Simulation summary

ZnFeO2 (P-4m2), element: Fe by r²SCAN+U, with a core hole => range of the Fe 2p3/2 binding energies over the sites in r2SCAN+U 0.00 eV
Mg<sub>2</sub>PdAgGeSb (R3m) by r²SCAN+rVV10 => bulk modulus 80 GPa